CaNi3B [P4mm] | SevenNet-l3i5 (machine-learned potential) (remark: without LO-TO splitting) | top optical phonon: 531 cm-1
Zn2SeTe [R-3m], on the lattice of Sn2SeTe | PET-OMAD-S (machine-learned potential) (remark: doubtful: a control may not isolate what it is meant to, or may not be quite as described; without LO-TO splitting) | top optical phonon: 184 cm-1
Hf4RhZn [P4/mmm], +3% biaxial strain in the (001) plane | DFT-PBEsol (remark: without LO-TO splitting) | top optical phonon: 172 cm-1
Mn2Nb5 [R-3m] | DFT-PBEsol (remark: without LO-TO splitting) | top optical phonon: 267 cm-1